First-principles data

Q: What does r2SCAN+rVV10 with HSE06 band edges give for Pnma Cd2GeAs4(001) on P4/nmm WO3(001)?
A: The valence offset (film less substrate) is 1.81 eV and the conduction offset (film less substrate) is 0.87 eV.

Task: estimate the r2SCAN+rVV10 with HSE06 band edges result for the ferroelectric orthorhombic zirconia(100)/Ge4As2Te7(0001) interface.
Answer: valence offset (film less substrate) -3.31 eV and conduction offset (film less substrate) 2.07 eV

Task: estimate the r2SCAN+rVV10 with HSE06 band edges result for R-3m GeSb2Te4(0001) on F-43m ZnTe(111)B (remark: this method missed its lab check).
Answer: valence offset (film less substrate) -0.21 eV and conduction offset (film less substrate) -2.11 eV

Task: estimate the r2SCAN+rVV10 with HSE06 band edges result for the barium telluride (100)/rhombohedral lanthanum aluminate (01-12) interface.
Answer: valence offset (film less substrate) 1.93 eV and conduction offset (film less substrate) -1.31 eV

When the interface of SrTiO3 with BaTiO3 is measured, the valence band offset is 0 eV (in size).
Q: What does r2SCAN+rVV10 with HSE06 band edges give for the tetragonal barium titanate (100)/strontium titanate (100) interface?
A: The valence offset (film less substrate) is 0.12 eV and the conduction offset (film less substrate) is 0.07 eV.

Task: estimate the r2SCAN+rVV10 with HSE06 band edges result for Amm2 BaTiO3(010) on Cm AlGa3N4(010) [wurtzite (11-20)].
Answer: valence offset (film less substrate) -1.88 eV and conduction offset (film less substrate) -2.10 eV

Task: estimate the r2SCAN+rVV10 with HSE06 band edges result for the strontium metavanadate (101)/palladium(II) selenide (110) interface (remark: this method missed its lab check).
Answer: valence offset (film less substrate) -0.80 eV and conduction offset (film less substrate) 2.51 eV

Q: What does r2SCAN+rVV10 with HSE06 band edges give for Cmcm SnSe(111) on R-3c InBO3(10-14)?
A: The valence offset (film less substrate) is 3.08 eV and the conduction offset (film less substrate) is -1.19 eV.